PdCo3SiGe3 (Cm), (010) surface, 5.4 Å film
functional: PBEsol
near-Fermi-level density of states (DOS, window half-width ≈ 0.2 eV): 0.622 states/eV per atom

Ba2V2Ni2As3P (C2)
functional: PET-OMat-S (machine-learned potential)
average volume per atom: 21.0 Å3/atom

RaN2 (C2/c), (010) surface, 8.9 Å film
functional: rMS-RPBEl
remark: doubtful: it includes the strain energy of another functional's geometry
surface formation energy: 0.41 J/m^2

HfZr3Al2C2 (P3m1)
functional: r2SCAN
near-Fermi-level density of states (DOS, window half-width ≈ 0.4 eV): 0.324 states/eV per atom

Cs2NaAs (P6_3/mmc)
functional: PBEsol
remark: doubtful: it relaxed to a cell whose proportions differ from the given one's by over 8%
bulk modulus B_0: 12 GPa

Sc2NiAl8 (P4/mmm), Lu substituting for Sc, 1 in 8
functional: r2SCAN+SOC
ΔE_sub: 0.16 eV

PdCrO4 (Cmmm)
functional: TM
remark: doubtful: it includes the strain energy of another functional's geometry
formation energy: -1.20 eV/atom

cubic Mg2Ge, Sb atom occupying a Mg lattice site (Sb_Mg), 1 in 32
functional: HSE06
remark: doubtful: it includes the strain energy of another functional's geometry
ΔE_sub: 2.35 eV

Zn5STe4 (Imm2)
functional: MACE-MPA-0 (machine-learned potential)
remark: without LO-TO splitting
highest optical phonon frequency at Γ: 270 cm-1

CoPt4Ni (P4/mmm), (101) surface, 10.5 Å film
functional: EAM (force field)
surface formation energy: 2.76 J/m^2

SrRh2Ga2 (I4/mmm)
functional: r2SCAN
near-Fermi-level density of states (DOS, window half-width ≈ 0.2 eV): 0.290 states/eV per atom

La2Mn5B4 (Fmmm)
functional: MACE-MPA-0 (machine-learned potential)
formation energy: -0.25 eV/atom

hexagonal GaN, As atom occupying a Ga lattice site (As_Ga), 1 in 18
functional: PBEsol
calculated HOMO-LUMO energy gap ΔE_HL: 0.817 eV

Na2InBiI6 (R3), Si atom occupying a Bi lattice site (Si_Bi), 1 in 4
functional: HSE06
calculated largest eigenvalue gap in the neighborhood of the Fermi level: 1.378 eV
calculated HOMO-LUMO energy gap ΔE_HL: 0.000 eV

Sr4PbSe5 (I4/m)
functional: HSE06
a: 9.895 Å
c: 6.244 Å

Ti2MnIn (P4/mmm), Tl substituting for In, 1 in 8
functional: PBEsol
ΔE_sub: 0.54 eV

La8Ge5Sb (I-4), neutral La self-interstitial (La_i), 28-atom cell
functional: r2SCAN
displacement d_max of the most displaced host atom: 0.379 Å

EuFe4P12 (Im-3), Mn substituting for Fe, 1 in 8
functional: r2SCAN
remark: doubtful: it includes the strain energy of another functional's geometry
ΔE_sub: 0.10 eV

InBiTe2 (R3m), Tl atom occupying an In lattice site (Tl_In), 1 in 7
functional: revTPSS
remark: doubtful: it includes the strain energy of another functional's geometry
ΔE_sub: -0.32 eV

Ba2YO3F (P4/nmm), (100) slab, 8.7 Å film
functional: TM
remark: doubtful: it includes the strain energy of another functional's geometry
surface formation energy: 0.73 J/m^2

ZrNb3C3 (R3m), (11-20) slab, 7.9 Å film
functional: HSE06
near-Fermi-level density of states (DOS, window half-width ≈ 0.2 eV): 0.483 states/eV per atom

CaThI6 (C2/m)
functional: r2SCAN+D3(BJ)
direction-averaged hole mass m_h (harmonic mean): 1.273 m_0

Hf2NbAl (P4/mmm), neutral Nb-on-Al antisite, 32-atom cell
functional: rev-vdW-DF2
near-Fermi-level density of states (DOS, window half-width ≈ 0.4 eV): 0.998 states/eV per atom

Ag2CdGeS4 (I-42m), (100) slab, 11.2 Å film
functional: r2SCAN
E_vac − E_CBM: 5.05 eV